Formula	Symmetry	System	Theory	Result
AsCdI	#11	+1.5% biaxial strain in the (001) plane	r2SCAN+D3(BJ)	near-Fermi-level density of states (DOS, window half-width ≈ 0.2 eV) 0.188 states/eV per atom; energy relative to the unstrained structure 2.100 meV per atom; avg. in-plane stress (+ = tension) 0.644 GPa
Pt4In3Sn	Fmmm	on the lattice of Pt4In3Ga	PBEsol	near-Fermi-level density of states (DOS, window half-width ≈ 0.2 eV) 0.354 states/eV per atom; VRH shear modulus G 26.86 GPa; Young's modulus (Voigt–Reuss–Hill average) 77.16 GPa; Voigt-Reuss-Hill Poisson ratio ν_VRH 0.436; polycrystalline longitudinal elastic wave velocity vl 3.936 km s⁻¹; transverse wave speed cT in a polycrystalline solid 1.323 km s⁻¹